RPBE ΔSCF on r²SCAN+rVV10 geometries run on TiN(100) (clean surface), surface Ti atom (bonded to 5 N, and to S of the adsorbate; level with the adsorbate-free surface's top heavy atom; one of 2 alike) beside the adsorbed product of the step H2S → SH* + H* (H2S dissociates at a bond to H), 0.86 nm⁻² coverage (remark: its lab check passed, but had no case like this; the product may have lower forms) finished: core-level Ti 2p3/2 binding-energy shift (relative to the substrate's own line) = 0.25 eV